Computed values

tetragonal YMnVSi₂ (space group I-4m2) was studied in PBEsol (remark: doubtful), where its net magnetic moment μ equals 0.16 μB/atom.
A (110) slab of tetragonal RhCo (space group P4/mmm) (9.2 Å thick film) was studied in r2SCAN, where its DOS near E_F (about ±0.2 eV) equals 0.884 states/eV per atom, its near-E_F spin polarization equals -59.09 % and its largest on-site spin moment equals 2.282 μB.
Within PBEsol, tetragonal Rh₂AgZn₃ (space group P4/mmm) is found to have an elastic stiffness c33 of 222.1 GPa, an elastic stiffness c44 of 88.27 GPa, a polycrystalline Poisson's ratio ν (Hill average) of 0.324, an isotropic aggregate V_P of 4.901 km s⁻¹, a polycrystalline transverse sound velocity of 2.499 km s⁻¹ and a Debye temperature (elastic) of 347.9 K.
orthorhombic Au₂Al (space group Pnma) was studied in PBEsol, where its DOS near E_F (about ±0.4 eV) equals 0.225 states/eV per atom.
monoclinic Mg₄NiB₁₅ (space group Cm) (mid pair) was studied in PBEsol (remark: doubtful), where its pair binding energy (negative = bound) equals -0.444 eV.
A (10-10) slab of hexagonal WCr₂ (space group P6₃/mmc) (8.2 Å thick film) was studied in HSE06, where its theoretical E_gap equals 0.00 eV.
Within PBEsol, Cu substituting for Ir in Ru4Ir (space group R-3m) (1 in 7) is found to have a DOS near E_F (about ±0.4 eV) of 0.997 states/eV per atom.
Within vdW-DF2, Ir substituting for In in β-InSe (space group P63/mmc) (1 in 16) (remark: doubtful) is found to have a net spin magnetic moment per cell of 0.209 μB and a largest on-site spin moment of 0.128 μB.
A neutral C-on-Ge antisite (site 5 of 6) in triclinic Sn₂Si₅CGe₆ (space group P1) (cell size N_atoms = 28) was studied in r2SCAN, where its average nearest-neighbor outward relaxation at the defect site equals -0.356 Å and its max. displacement of host atoms equals 0.499 Å.
Hf2ZrN2O3 (space group Amm2) was studied in r2SCAN, where its effective mass of electrons equals 1.24 m0.
As measured, Fe0.5Ni0.5 (alloy, Fm-3m) has an ordered moment of 2.54 μB (single crystal, for Fe, 300 K, disordered, neutron scattering). Within r2SCAN+rVV10, rhombohedral NiFe (space group R3m) is found to have a DOS near E_F (about ±0.4 eV) of 0.849 states/eV per atom, a near-E_F spin polarization of -67.96 % and a largest on-site spin moment of 2.910 μB.
A (110) slab of tetragonal PtNi₂CuAl₄ (space group P4mm) (6.2 Å thick film) was studied in PBEsol (remark: doubtful), where its DOS near E_F (about ±0.2 eV) equals 0.486 states/eV per atom.
Within PBEsol, a (010) slab of monoclinic Y₂ScZr₃N₆ (space group C2/m) (4.9 Å thick film) is found to have a workfunction of 2.76 eV.
monoclinic ordered Zn₀.₃Cd₀.₁Hg₀.₆S₀.₄Te₀.₆ (space group Pm) was studied in PET-OMat-S+D3(BJ) (machine-learned potential), where its ΔH_f equals -0.25 eV atom⁻¹.
Within HSE06, monoclinic Sc₂AgGa₂ (space group C2/m) is found to have a theoretical E_gap of 0.00 eV.
Within PBEsol, CdAlSbS (space group R3m) is found to have a lowest optical phonon frequency at Γ (imaginary shown as negative) of 46.02 cm⁻¹.